{"compound": "monoclinic InIrSe3", "space_group": "C2/m", "method": "r²SCAN+rVV10", "mean Bader charge on indium atoms [e]": 1.14, "mean Bader charge on iridium atoms [e]": 0.29, "mean Bader charge on selenium atoms [e]": -0.48}
{"compound": "tetragonal Ca2YAg2", "space_group": "P4/mbm", "method": "DFT-r2SCAN", "mean Bader charge on calcium atoms [e]": 1.32, "mean Bader charge on yttrium atoms [e]": 0.73, "mean Bader charge on silver atoms [e]": -1.68}